Calculated properties

magnesium oxide in #136, on the lattice of ZnO by r2SCAN+rVV10 -> calculated E_gap 4.25 eV; vs measured: unstrained MgO (Fm-3m): band gap = 7.83 eV